Computed values

[r²SCAN] Ca3AlO in Pm-3m, Na substituting for Ca, 1 in 24: average DOS within approximately ±0.4 eV of the Fermi level = 0.518 states/eV per atom
[optB86b-vdW] orthorhombic PtSi in Pnma, Re substituting for Pt, 1 in 16 (remark: doubtful: it includes the strain energy of another functional's geometry): ΔE_sub = 0.65 eV
[r²SCAN] orthorhombic ordered Ta0.5Nb0.5Ni in Imma: crystal density = 11.34 g cm⁻³, average nearest-neighbor distance ⟨d_NN⟩ = 2.571 Å, lattice parameter a = 4.454 Å, cell length b = 4.454 Å, length of lattice vector c = 11.55 Å, average distance from Ta to its 14 nearest neighbors = 2.875 Å
[r²SCAN] rhombohedral InSbSe2(11-20) surface in R-3m, 6.2 Å film: specific surface energy = 0.38 J m⁻²
[PET-OMat-S (machine-learned potential)] Ir2RhCo4Ni in P4/mmm, neutral Co-on-Ni antisite, 32-atom cell, from the pure elements: E_f = 0.04 eV
[GGA-PBEsol] hexagonal ScPd6Ge2 in P-62m: average DOS within approximately ±0.4 eV of the Fermi level = 0.335 states/eV per atom, Hill-averaged shear modulus G_H = 45.58 GPa, E_VRH = 125.0 GPa, elastic stiffness constant C11 = 243.2 GPa, elastic stiffness constant C12 = 154.8 GPa, elastic stiffness constant C13 = 132.2 GPa
[HSE] Zn2VO4 in Imma, Li substituting for Zn (4-fold site), 1 in 8: calculated gap between the highest occupied and lowest unoccupied levels = 1.169 eV, net spin magnetization integrated over the cell = 3 μ_B, max. atomic spin moment m_s = 0.831 μ_B
[WC] hexagonal Mg3PdAl3Ge2(10-10) surface in P-62m, 11.7 Å film (remark: doubtful: it includes the strain energy of another functional's geometry): specific surface energy = 0.96 J m⁻²